Crystal & Symmetry & Case & Method & ρ(300 K) [micro-ohm cm] \\
\hline
ZrZnGa & C2/m & on the lattice of ZrAuGa & r2SCAN & 35.1 \\
ZrInSe & P4/nmm & - & PBEsol & 30.3 \\
MgAgAl & Cmcm & - & PBEsol & 11.5 \\
ScPt$_{2}$In & P6$_{3}$/mmc & - & r2SCAN & 23.9 \\
YZrSnC & P-6m2 & - & r2SCAN & 26.9 \\
Hf$_{2}$GaC & P6$_{3}$/mmc & - & r2SCAN & 18.9 \\
Y$_{2}$Cu$_{3}$In & Cm & - & PBEsol & 53.0 \\
Sc$_{2}$HfN$_{2}$ & Immm & - & r2SCAN & 28.9 \\
ordered Zr$_{0.5}$Ti$_{0.5}$B$_{2}$ & P6/mmm & periodic 2/2 multilayer & PBEsol & 6.2 \\
VRu & P4/nmm & - & r2SCAN & 25.8 \\
Ta$_{2}$NbC$_{2}$ & C2/c & - & r2SCAN & 19.4 \\
Sr$_{2}$PtPd$_{3}$ & R$\bar{3}$m & - & PBEsol & 22.0 \\